Task: estimate the HSE06 with spin-orbit coupling where it matters, at 300 K result for Ag2GaBSe4 [I-4].
Answer: m*_DOS,e (HSE06) 0.15 m0

Task: estimate the HSE06 with spin-orbit coupling where it matters, at 300 K result for CuGaGeS4 [I-4].
Answer: m*_DOS,e (HSE06) 0.28 m0

Task: estimate the HSE06 with spin-orbit coupling where it matters, at 300 K result for In3AsSe6 [P-1].
Answer: m*_DOS,e (HSE06) 0.47 m0

Q: What does HSE06 with spin-orbit coupling where it matters, at 300 K give for TlSe-type TlInS2 [I4/mcm]?
A: The m*_DOS,e (HSE06) is 0.42 m0.